{"formula": "BaCuScSe3", "sg": "#63", "xc": "DFT (r2SCAN)", "G [GPa]": 32, "modulus of elasticity in tension [GPa]": 80}
{"formula": "LiYCu2Ge2", "sg": "P-3m1", "xc": "DFT (r2SCAN)", "G [GPa]": 52, "modulus of elasticity in tension [GPa]": 131}
{"formula": "InTe3", "sg": "#63", "xc": "r2SCAN+rVV10", "G [GPa]": 15, "modulus of elasticity in tension [GPa]": 39}
{"formula": "Ba4BiS2", "sg": "#63", "xc": "DFT (r2SCAN)", "G [GPa]": 17, "modulus of elasticity in tension [GPa]": 43}